Simulation summary

Q: What does rev-vdW-DF2 give for Ir(111) with adsorbed CH3NHC?
A: The minimum bond length from adsorbed-species carbon to surface iridium is 2.00 Å, the r_max(C–N), adsorbate-internal bonds is 1.46 Å, the intramolecular N–H bond length of the adsorbed species is 1.02 Å and the intramolecular C–H bond length of the adsorbed species is 1.10 Å.

Task: estimate the rev-vdW-DF2 result for CH3CC on Al/Ir-terminated IrAl(110).
Answer: minimum bond length from adsorbed-species carbon to surface iridium 1.91 Å, minimum bond length from adsorbed-species carbon to surface aluminum 2.19 Å, longest C–C bond in the adsorbed species 1.51 Å and intramolecular C–H bond length of the adsorbed species 1.10 Å